DFT results

Calculations on Sr2SbTaO6 in I4/m, no. 87 with DFT (PBE) (remark: without LO-TO splitting) yield a highest Γ-point phonon frequency of 737 cm-1.